DFT results

Compound  Case  Method  Remark  Result
silanol-terminated SiO2 (α-cristobalite, (101) face) with 4.9 single ≡Si–OH sites per nm²  F atom (in ClF2; bonded to Cl; F-Cl 1.77 Å) of reacted ClF3 (split into ClF2HO (with OH from the slab, with no bond to the surface) and F (on Si)), coverage 0.61 × 10¹⁴ cm⁻²  r2SCAN on r2SCAN+rVV10 geometries  other products may be lower  ground-state partial charge on F from Bader analysis -0.51 e; Bader charge on F in the core-hole state, including the charge of the hole 0.08 e; Bader electron gain ΔN of the adsorbate in response to core ionization (overestimates the transferred charge) 0.30
monoclinic HfO2(-111) fluorinated to 18.3 F atoms/nm²  surface F atom (bonded to Hf, and to Hf of the adsorbate; 0.3 Å below the adsorbate-free surface's top heavy atom) beside intact adsorbed Hf(NMe2)4, coverage 0.76 × 10¹⁴ cm⁻²  r2SCAN on r2SCAN+rVV10 geometries  the surface is metastable, as it has a lower form; a bond of the surface opens  ground-state partial charge on F from Bader analysis -0.75 e; Bader charge on F in the core-hole state, including the charge of the hole -0.03 e